Calculated properties

La in place of Hf at the 180° domain wall on (010) in polar orthorhombic (Pca21) HfO2, with the tetragonal pattern kept and the polar layers in register, at -2% biaxial strain across the polar axis, charge -1, defect at (0, 0, 0) of the non-polar parent's cell, one defect per 52 Å² of wall by HSE06 on r2SCAN+rVV10 geometries (remark: not checked against measurements; uncorrected for its images' field, which can attract the wall) → size of its energy difference between the two domains 0.000 eV